DFT results

- Hf3ZrO8 [Amm2]: SevenNet-l3i5 (machine-learned potential) volume 11.4 Å³/atom
- BaZnGeSb2 [P-6m2, no. 187]: DFT (r2SCAN) volume 34.0 Å³/atom
- GeSiO4 [P21/c], +1.5% uniaxial strain along [001]: DFT (PBEsol) mean electron effective mass 0.35 m_e
- ordered W0.75Mo0.25O3 [Cm, no. 8], -1.2% uniaxial strain along [100]: DFT (r2SCAN) (remark: doubtful) mean electron effective mass 0.40 m_e